EtOH adsorbed on bare α-quartz SiO2(0001), closed by siloxane bridges, coverage 0.70 per nm², intact | CCSD(T)-corrected RPA+rSE//r²SCAN+rVV10 (remark: not checked against measurements) | adsorption energy (negative if bound) -0.25 eV